DFT results

r2SCAN with HSE06 band edges predicts that N vacancy in Ca3BN3 (P4/mmm) (site 1c at 0.5 0.5 0) (remark: further charges may be stable) has an E_ZPL (hole capture, initial charge +1) of 0.88 eV, a lattice relaxation energy for hole capture by the +1 charge state of 0.45 eV, a ⟨ħω⟩ (h⁺ capture, initial q = +1) of 48 meV, a Huang–Rhys factor (lower bound) for hole capture in the +1 charge state of 9.5, a classical hole capture barrier from the configuration coordinate diagram (initial charge +1) of 0.10 eV and a peak photon energy emitted if hole capture by the +1 charge state is radiative of 0.43 eV. hybrid DFT (HSE06) gives the (10-2) C6H6O4 surface (P2_1/m, #11) (a half layer of H termination above H (out of CH), C (out of C2O), O (out of H2O), O (out of C2H2O), C2H2 (out of C2H2O), 2 H (out of H2O), CO (out of C2O), C (out of CH), CO, a half layer of H and CO, from the bulk band edges) an ionisation energy of 7.9 eV. DFT (r2SCAN) gives the (011) Cu1 S4 Sb1 Sn1 surface (Imma, #74) (a half layer of Sn termination above Cu) an average surface stress (fxx + fyy)/2 (positive in tension) of 0.3 N/m. DFT (r2SCAN) gives the (101) surface of Mn5GeB2 (I4/mcm) (ending in Mn over Ge and, on the other side, ending in B over Mn and Mn) an avg. surface energy γs of 2.11 J m-2 and an average of the principal surface stresses (mean of both faces, tension positive) of 1.1 N/m.